At the DFT-r2SCAN level, RbNa2CrH6 (Pnnm) shows an energy above hull of 33 meV/atom, a cohesive energy of 2.28 eV/atom and a density of 2.33 g/cm³.

According to DFT-r2SCAN, MnNiIr2 (P4/mmm) has a wavelength (dip in reflectance) of 570 nm and a reflectance (dip in reflectance) of 63 %.